Crystal & System & Method & Remark & Isotropic ¹¹⁵In hyperfine coupling a [MHz] & Axial ¹¹⁵In hyperfine coupling b (A∥ = a + 2b) [MHz] \\
\hline
bixbyite In2O3 & point defect P_O, charge +2, spin 1/2, about C1 symmetry, nucleus: In with 5 O at 2.09 to 2.22 Å and 1 P at 2.64 Å, 2.64 Å from the atom with the most spin & DD-PBE0 on HSE06 geometries & this charge is never the stable one; the isotropic part lacks core polarization & 44.9 & 14.5 \\